Stillinger-Weber (force field) predicts that Zn5CdS2Se4 (space group P1) has a lowest optical-branch frequency at the BZ center (negative for an imaginary mode) of 82.81 cm⁻¹.

AM05 predicts that O6V2Zr (space group Cm) (spins parallel) has a net magnetic moment μ of 0.22 μB per atom.